DFT results

r2SCAN+D3(BJ)+SOC predicts that orthorhombic MgZnSe2 (010) (Pmc21) (d_slab = 14.2 Å) has an ionization energy of 6.05 eV.
r2SCAN gives orthorhombic NiSiSe (100) (Pca21) (d_slab = 8.5 Å) a surface energy of 0.79 J/m2.